Calculated properties

B7P2As3Sb2 in R3m was studied in r2SCAN meta-GGA, where its formation enthalpy equals 0.01 eV atom⁻¹.
WV5N6 in P-62m was studied in HSE06 hybrid DFT (remark: doubtful: it includes the strain energy of another functional's geometry), where its formation enthalpy equals -1.21 eV atom⁻¹.
Within DFT (PBEsol), In4NP2As in Pm is found to have a formation enthalpy of -0.06 eV atom⁻¹.
AgLaAlCa in P4mm was studied in DFT (PBEsol), where its formation enthalpy equals -0.27 eV atom⁻¹.
A15 Mo3Ge was studied in vdW-DF-cx, where its formation enthalpy equals -0.19 eV atom⁻¹. As measured, it has a formation enthalpy of -21 kJ/mol.
Li2NaSe2S7 in Imm2 was studied in PBEsol+D3(BJ) (remark: doubtful: it includes the strain energy of another functional's geometry), where its formation enthalpy equals -0.53 eV atom⁻¹.
ScAgSe2 in P3m1 was studied in SevenNet-0 (machine-learned potential), where its formation enthalpy equals -1.09 eV atom⁻¹.
B4P2AsSb in P-4m2 was studied in PET-OMat-S (machine-learned potential), where its formation enthalpy equals -0.03 eV atom⁻¹.
Within AM05, Hg3La2Ca in P4/mmm is found to have a formation enthalpy of -0.59 eV atom⁻¹.
Within r2SCAN meta-GGA, Na4H2O2BrCl in Pm is found to have a formation enthalpy of -1.66 eV atom⁻¹.
YZrIn in P63/mmc was studied in r2SCAN meta-GGA, where its formation enthalpy equals -0.33 eV atom⁻¹.
Cd5MgSr in I-4m2 was studied in HSE06 hybrid DFT (remark: doubtful: it includes the strain energy of another functional's geometry), where its formation enthalpy equals -0.24 eV atom⁻¹.